{"compound": "HfO2/SiO2/strained-Si0.75Ge0.25(001) stack (Si in-plane lattice parameter)", "system": "O atom (bonded to 2 Si at 1.61 to 1.63 Å with an angle of 147°; 2.5 Å from the defect's centre; 1.0 Å into the amorphous SiO2 from the Si0.75Ge0.25/SiO2 interface at the channel's upper face) at an O vacancy with added F (charge +1; at the Si0.75Ge0.25/SiO2 interface at the channel's upper face) in a stack", "method": "HSE06 ΔSCF", "remark": "atoms' shifts narrowly missed their lab check; one small model of the interface; the alloy is an ordered stand-in", "O 1s BE shift vs. the mean BE inside defect-free a-SiO2 on the channel's top surface [eV]": 0.21}
{"compound": "HfO2 on In3GaZn2O8 (both amorphous)", "system": "O atom (bonded to 1 H at 0.97 Å and 2 Hf at 2.18 to 2.25 Å; bonded to the added H; 1.1 Å into the amorphous HfO2 from the interface) at an O vacancy with added 2 H (charge +4; 0.3 Å into the amorphous In3GaZn2O8 from the interface) in a stack", "method": "HSE06 ΔSCF", "remark": "atoms' shifts narrowly missed their lab check; one small model of the interface; includes a wider rearrangement of the stack; the passivant doesn't stay bonded at the defect", "O 1s core-level shift relative to the same atom in the defect-free structure [eV]": 2.78}
{"compound": "hydroxylated wurtzite ZnO(0001) (5.6 bridging OH/nm²)", "system": "O atom (in C5H13InNO; bonded to H and In, and to Zn of the surface; accepting an H bond from O) of the adsorbed product of the step O-InMe(dmp)* + H2O → O-In(OH)(dmp)* + CH4 (earlier: InMe2(dmp) binds at O-H and loses Me as CH4; dmp = 3-dimethylaminopropyl), surface coverage 0.92 nm⁻²", "method": "r2SCAN ΔSCF on r2SCAN+rVV10 geometries", "remark": "not checked against measurements; the slab has an unscreened polarization field; the product may have lower forms", "O 1s binding energy shift relative to O bonded to 2 H in gas-phase H2O [eV]": -5.83, "initial-state O 1s chemical shift referenced to O bonded to 2 H atoms in the free H2O molecule [eV]": -2.22, "core-hole screening part of the O 1s CLS relative to O coordinated to 2 H in an isolated H2O molecule [eV]": -3.61}
{"compound": "Al2O3 on InGa3Zn2O8 (both amorphous)", "system": "O atom (bonded to 1 O at 1.47 Å, 1 Al at 1.86 Å and 1 Ga at 1.97 Å; bonded to the added O; 0.8 Å into the amorphous InGa3Zn2O8 from the interface) at interstitial O (charge 0; 0.9 Å into the amorphous InGa3Zn2O8 from the interface) in a stack", "method": "HSE06 ΔSCF", "remark": "atoms' shifts narrowly missed their lab check; one small model of the interface", "O 1s core-level shift relative to the same atom in the defect-free structure [eV]": 2.50}
{"compound": "HfO2 on SiO2/Si(001)", "system": "O atom (bonded to 1 Si at 1.69 Å and 2 Hf at 2.08 to 2.31 Å; 2.5 Å from the defect's centre; 0.2 Å into the amorphous SiO2 from the SiO2/HfO2 interface nearest the channel's upper face) at an O vacancy (charge 0; 2.1 Å into the amorphous SiO2 from the SiO2/HfO2 interface nearest the channel's upper face) in a stack", "method": "PBEsol ΔSCF on HSE06 geometries", "remark": "atoms' shifts narrowly missed their lab check; one small model of the interface", "O 1s BE shift vs. the mean BE inside defect-free a-SiO2 on the channel's top surface [eV]": -0.51, "initial-state ΔEB of O 1s relative to the mean line in amorphous SiO2 on the channel's upper surface without the defect [eV]": 0.33, "screening part of the O 1s core-level binding-energy shift vs. the average line in defect-free a-SiO2 on the channel's upper face [eV]": -0.84}
{"compound": "amorphous oxide of Ga and Zn in the atomic ratio 1:1", "system": "O atom (neighbours Ga at 1.86 Å (which has 4 O), Zn at 1.93 Å (4 O), Ga at 1.96 Å (5 O); 3.63 Å from the defect) at an O vacancy holding one H (charge -1; as H on metal; the missing O was bonded to 2 Ga and 1 Zn; nearest metals Ga at 1.2 Å, Ga at 1.7 Å, Zn at 2.7 Å, Ga at 3.5 Å and Zn at 3.6 Å)", "method": "LAK ΔSCF on r2SCAN geometries", "remark": "not checked against measurements; a learned potential made the glass; metals trap two of the electrons; without the cell's charged background, about 0.2 eV higher per unit of positive charge", "ΔBE(O 1s) relative to the O mean in the defect-free film [eV]": -0.01}
{"compound": "bare In0.5Ga0.5As(110) surface", "system": "O atom (bonded to O, and to As of the surface) of intact adsorbed O3, surface coverage 0.69 nm⁻²", "method": "r2SCAN ΔSCF on r2SCAN+rVV10 geometries", "remark": "not checked against measurements; the alloy is an ordered stand-in; at best metastable, as a reacted form is lower; less sure, as electrons probably drifted into a level that the hole pulls down", "O 1s core-level shift with respect to O bound to another O in gaseous O3 [eV]": -5.11, "ΔBE_final-state(O 1s) relative to O bonded to O in O3(g) [eV]": -3.86}
{"compound": "amorphous Ga2O3", "system": "O atom (of a hydroxyl; neighbours Ga at 1.85 Å (which has 4 O), Ga at 1.93 Å (5 O); H at 1.021 Å; 1.02 Å from the defect) at interstitial H (charge +1; as a hydroxyl; nearest metals Ga at 2.3 Å, Ga at 2.3 Å, Ga at 2.5 Å, Ga at 2.5 Å and Ga at 3.1 Å)", "method": "HSE06 ΔSCF on r2SCAN geometries", "remark": "a learned potential made the glass; without the cell's charged background, about 0.2 eV higher per unit of positive charge", "ΔBE(O 1s) relative to the O mean in the defect-free film [eV]": 0.77}